Calculated properties

formula, space group, case, theory, remark, result
Mo, Im-3m, "C-H pair (interstitial C and interstitial H), 108-site supercell, 3.06 Å apart, sharing 1 host neighbour, C beside 6 Mo, H beside 4 Mo", r²SCAN, "not checked against measurements; the interaction reaches far, so further shells and periodic images may matter", binding energy E_b (positive values indicate an attractive interaction) -0.064 eV
ruthenium, #194, "substitutional-interstitial Si-N pair (Si on the Ru site), supercell with 96 lattice sites", r²SCAN, "not checked against measurements; the interaction reaches far, so further shells and periodic images may matter", "binding energy (most stable structure identified, positive for attraction and negative for repulsion) 0.495 eV"
copper, #225, "substitutional-interstitial Co-C pair (Co on the Cu site), 108-site supercell, pair separation 1.77 Å, 4 common host neighbors, C coordinated by 5 Cu", PBEsol on rescaled r²SCAN geometries, not checked against measurements; the functionals find different magnetic states, binding energy E_b (positive values indicate an attractive interaction) 1.001 eV